Computed values

Formula & Space group & Case & Method & Remark & Result \\
\hline
Al₂Co₂Mo₃Pt & Pm & neutral aluminum-on-platinum antisite defect (AlPt), 32-atom cell & DFT-LDA & - & near-Fermi-level density of states (DOS, window half-width ≈ 0.4 eV) 0.945 states/eV per atom; total spin moment ms of the cell 0.010 μ_B; maximum site-projected spin moment 0.005 μ_B \\
SiSrZn & P6₃/mmc & germanium substitutional on silicon (GeSi), 1 in 8 & GGA-PBEsol & - & near-Fermi-level density of states (DOS, window half-width ≈ 0.4 eV) 0.294 states/eV per atom \\
InNi₂O₄ & I4₁/amd & magnesium substitutional on nickel (MgNi), 1 in 8 & HSE & doubtful: the cell isn't fully relaxed & near-Fermi-level density of states (DOS, window half-width ≈ 0.4 eV) 0.020 states/eV per atom; total spin moment ms of the cell 10 μ_B; maximum site-projected spin moment 1.728 μ_B \\
As₂CuPd₇ & I4/mmm & lead substitutional on arsenic (PbAs), 1 in 6 & r²SCAN+SOC & - & near-Fermi-level density of states (DOS, window half-width ≈ 0.4 eV) 0.458 states/eV per atom \\
MnFe2PtNi2 & Pmmm & - & r²SCAN & - & near-Fermi-level density of states (DOS, window half-width ≈ 0.4 eV) 0.577 states/eV per atom; maximum site-projected spin moment 3.798 μ_B \\
cubic BaMoO₃ & - & germanium substitutional on molybdenum (GeMo), 14.3% Ge & GGA-PBEsol & - & near-Fermi-level density of states (DOS, window half-width ≈ 0.4 eV) 0.327 states/eV per atom \\
MoN & P31c & - & AM05 & - & near-Fermi-level density of states (DOS, window half-width ≈ 0.4 eV) 0.391 states/eV per atom \\
Al₄Fe₃Zn & P4/mmm & - & GGA-PBEsol & - & near-Fermi-level density of states (DOS, window half-width ≈ 0.4 eV) 0.818 states/eV per atom; maximum site-projected spin moment 0.000 μ_B \\
Au₃Zn₁₃ & Amm2 & - & r²SCAN+SOC & doubtful & near-Fermi-level density of states (DOS, window half-width ≈ 0.4 eV) 0.260 states/eV per atom \\
MgHfPt2Bi2 & Fdd2 & neutral Mg-on-Pt antisite, 24-atom cell & GGA-PBEsol & - & near-Fermi-level density of states (DOS, window half-width ≈ 0.4 eV) 0.299 states/eV per atom \\
TiV2NbO8 & Cmm2 & Re substituting for Nb, 1 in 4 & GGA-PBEsol & doubtful: the cell isn't fully relaxed & near-Fermi-level density of states (DOS, window half-width ≈ 0.4 eV) 0.416 states/eV per atom; spin polarisation near the Fermi level 66.78 %; total spin moment ms of the cell 11.82 μ_B; maximum site-projected spin moment 1.154 μ_B \\
GaNi₂Sc₄Zn & R3̄m & platinum substitutional on nickel (PtNi), 1 in 8 & HSE12 & - & near-Fermi-level density of states (DOS, window half-width ≈ 0.4 eV) 0.445 states/eV per atom \\